First-principles data

tetragonal molybdenum disilicide, molybdenum on the silicon site by r2SCAN meta-GGA (remark: not checked against measurements) => relaxation volume 7.1 Å³, change in the total moment from the defect 1.1 μB, slope of the formation energy with tensile biaxial strain in the (001) plane -144 meV/%, slope of the formation energy with tensile strain under uniaxial stress along [100] -55 meV/%
α-quartz silica in P3$_{2}$21, trigonal, silver substitutional on silicon, most favourable atomic arrangement for each defect charge by HSE06 hybrid DFT (remark: not checked against measurements) => relaxation volume (charge 0) 14.3 Å³
ε-cobalt monosilicide, gold substitutional on cobalt by RPBE (remark: not checked against measurements) => relaxation volume 9.9 Å³, slope of the formation energy with tensile biaxial strain in the (001) plane -156 meV/%, slope of the formation energy with tensile strain under uniaxial stress along [100] -56 meV/%
Si (silicon), interstitial iridium, most favourable atomic arrangement for each defect charge by HSE06 hybrid DFT => relaxation volume (charge -1, Fermi level at the valence band top) 8.1 Å³, relaxation volume (charge -1, Fermi level at the conduction band bottom) 11.0 Å³, slope of the formation energy with tensile biaxial strain in the (001) plane (charge -1, Fermi level at the valence band top) -62 meV/%, slope of the formation energy with tensile strain under uniaxial stress along [110] (charge -1, Fermi level at the valence band top) -29 meV/%
AlN (aluminum nitride), sodium substitutional on aluminum, most favourable atomic arrangement for each defect charge by r2SCAN meta-GGA (remark: not checked against measurements) => relaxation volume (charge -1, Fermi level at the valence band top) 9.5 Å³, relaxation volume (charge -1, Fermi level at the conduction band bottom) 2.8 Å³, slope of the formation energy with tensile biaxial strain in the (001) plane (charge -1, Fermi level at the valence band top) -302 meV/%, slope of the formation energy with tensile strain under uniaxial stress along [100] (charge -1, Fermi level at the valence band top, minimum over orientations) -123 meV/%, slope of the formation energy with tensile strain under uniaxial stress along [100] (charge -1, Fermi level at the valence band top, maximum over orientations) -100 meV/%
HfO$_{2}$ (hafnium oxide) in Pca2$_{1}$, orthorhombic, interstitial hydrogen, ground-state configuration along the migration path by DD-r2SCAN (remark: a rival form or path lies close; not checked against measurements) => relaxation volume (charge +1, Fermi level at the valence band top) 1.5 Å³, relaxation volume (charge +1, Fermi level at the conduction band bottom) 3.3 Å³
Ge (germanium), interstitial iron, most favourable atomic arrangement for each defect charge by r2SCAN meta-GGA => relaxation volume (charge +1, Fermi level at the valence band top) 9.1 Å³, relaxation volume (charge +1, Fermi level at the conduction band bottom) 16.5 Å³, slope of the formation energy with tensile biaxial strain in the (001) plane (charge +1, Fermi level at the valence band top) -53 meV/%, slope of the formation energy with tensile strain under uniaxial stress along [110] (charge +1, Fermi level at the valence band top, minimum over orientations) -30 meV/%, slope of the formation energy with tensile strain under uniaxial stress along [110] (charge +1, Fermi level at the valence band top, maximum over orientations) -22 meV/%
α-alumina, zirconium substitutional on aluminum, most favourable atomic arrangement for each defect charge by DD-r2SCAN (remark: not checked against measurements) => relaxation volume (charge -1, Fermi level at the valence band top) 14.5 Å³, relaxation volume (charge -1, Fermi level at the conduction band bottom) 6.5 Å³
fluorite calcium fluoride, interstitial hydrogen, ground-state configuration along the migration path by GGA-PBEsol (remark: not checked against measurements) => relaxation volume (charge +1, Fermi level at the valence band top) 6.9 Å³, relaxation volume (charge +1, Fermi level at the conduction band bottom) 17.7 Å³
Al (aluminum), cobalt substitutional by GGA-PBEsol (remark: this method missed its lab check) => relaxation volume -13.1 Å³, slope of the formation energy with tensile biaxial strain in the (111) plane 75 meV/%, slope of the formation energy with tensile strain under uniaxial stress along [100] 20 meV/%
beta-gallium oxide in C2/m, monoclinic, hydrogen-oxygen pair (H$_\text{i}$–O$_\text{i}$), most favourable atomic arrangement for each defect charge by HSE06 hybrid DFT (remark: not checked against measurements) => relaxation volume (charge -1, Fermi level at the valence band top) 16.0 Å³, relaxation volume (charge -1, Fermi level at the conduction band bottom) 8.6 Å³, slope of the formation energy with tensile biaxial strain in the (001) plane (charge -1, Fermi level at the valence band top) -275 meV/%, slope of the formation energy with tensile strain under uniaxial stress along [100] (charge -1, Fermi level at the valence band top) -66 meV/%
Al3Ti in I4/mmm, Cu on Al's site, the 2b Al site, D022 structure by r2SCAN meta-GGA => relaxation volume (256-site supercell) -2.0 Å³, distance from the defect atom to the nearest Ti atom 2.73 Å, Bader charge of the Cu defect atom -0.84 e
MnP-type nickel monosilicide in Pnma, orthorhombic, nitrogen substitutional on silicon by r2SCAN meta-GGA (remark: not checked against measurements) => relaxation volume -3.8 Å³, slope of the formation energy with tensile biaxial strain in the (001) plane 105 meV/%, slope of the formation energy with tensile strain under uniaxial stress along [100] 14 meV/%
C54 titanium disilicide in Fddd, orthorhombic, interstitial helium, ground-state configuration along the migration path by GGA-PBEsol (remark: a rival form or path lies close; not checked against measurements) => relaxation volume 9.8 Å³
Os$_{2}$Al$_{3}$ intermetallic in I4/mmm, tetragonal, osmium on the aluminum site, Al (2a) site by r2SCAN meta-GGA => relaxation volume (245-site supercell) 2.3 Å³, distance from the defect atom to the nearest Os atom 2.66 Å, Bader charge of the Os defect atom -0.09 e, local magnetic moment of the Os defect atom along the cell's 1.28 μB
Ti$_{5}$Si$_{3}$ (pentatitanium trisilicide) in P6$_{3}$/mcm, hexagonal, titanium monovacancy, site symmetry m2m, multiplicity 6 by r2SCAN meta-GGA => relaxation volume (144-site supercell) -0.5 Å³
InGaZnO$_{4}$ (IGZO) in P2/m, monoclinic, tungsten-vacancy pair (W$_\text{In}$–V$_\text{In}$), cations ordered, energetically most favourable configuration at each charge by DD-r2SCAN (remark: not checked against measurements) => relaxation volume (charge -1, Fermi level at the valence band top) -2.3 Å³, relaxation volume (charge -1, Fermi level at the conduction band bottom) -6.0 Å³
zinc blende SiGe in F-43m, cubic, zinc substitutional on silicon, chemically ordered alloy, most stable configuration at every charge state by DD-r2SCAN (remark: not checked against measurements) => relaxation volume (charge -1, Fermi level at the valence band top) 2.8 Å³, relaxation volume (charge -1, Fermi level at the conduction band bottom) 5.5 Å³, slope of the formation energy with tensile biaxial strain in the (001) plane (charge -1, Fermi level at the valence band top) -20 meV/%, slope of the formation energy with tensile strain under uniaxial stress along [110] (charge -1, Fermi level at the valence band top, minimum over orientations) -35 meV/%, slope of the formation energy with tensile strain under uniaxial stress along [110] (charge -1, Fermi level at the valence band top, maximum over orientations) 16 meV/%
bixbyite indium oxide in Ia-3, cubic, oxygen monovacancy, most favourable atomic arrangement for each defect charge by HSE06 hybrid DFT (remark: not checked against measurements) => relaxation volume (charge +1, Fermi level at the valence band top) 3.6 Å³, relaxation volume (charge +1, Fermi level at the conduction band bottom) 9.6 Å³
GaN (gallium nitride), interstitial silver, most favourable atomic arrangement for each defect charge by r2SCAN meta-GGA (remark: not checked against measurements) => relaxation volume (charge +2, Fermi level at the valence band top) 20.9 Å³, relaxation volume (charge +2, Fermi level at the conduction band bottom) 32.3 Å³, slope of the formation energy with tensile biaxial strain in the (001) plane (charge +2, Fermi level at the valence band top) -401 meV/%, slope of the formation energy with tensile strain under uniaxial stress along [100] (charge +2, Fermi level at the valence band top, minimum over orientations) -138 meV/%, slope of the formation energy with tensile strain under uniaxial stress along [100] (charge +2, Fermi level at the valence band top, maximum over orientations) -129 meV/%
RuAl in Pm-3m, interstitial N, most stable site, N next to 2 Al and 4 Ru by r2SCAN meta-GGA (remark: rough, from a coarse k-mesh) => relaxation volume 7.2 Å³
titanium aluminum nitride TiAlN$_{2}$ in I4$_{1}$/amd, tetragonal, oxygen diffusing interstitially, highest transition state on the 3D diffusion pathway, O neighbors N ×1 and Al ×1, host N moved off-lattice, with O dislodging one N and taking its place in the equilibrium geometry by r2SCAN meta-GGA (remark: rough, from a coarse k-mesh) => relaxation volume 11.2 Å³
4H-silicon carbide in P6$_{3}$mc, hexagonal, fluorine-fluorine pair (F$_\text{C}$–F$_\text{i}$), most favourable atomic arrangement for each defect charge by HSE06 hybrid DFT (remark: not checked against measurements) => relaxation volume (charge +2, Fermi level at the valence band top) 10.2 Å³, relaxation volume (charge +2, Fermi level at the conduction band bottom) 10.9 Å³, slope of the formation energy with tensile biaxial strain in the (001) plane (charge +2, Fermi level at the valence band top) -352 meV/%, slope of the formation energy with tensile strain under uniaxial stress along [100] (charge +2, Fermi level at the valence band top, minimum over orientations) -183 meV/%, slope of the formation energy with tensile strain under uniaxial stress along [100] (charge +2, Fermi level at the valence band top, maximum over orientations) -51 meV/%
cubic diamond (carbon), interstitial lithium, ground-state configuration along the migration path by GGA-PBEsol (remark: the same calculation in r2SCAN missed its lab check) => relaxation volume (charge +1, Fermi level at the valence band top) 5.4 Å³, relaxation volume (charge +1, Fermi level at the conduction band bottom) 6.2 Å³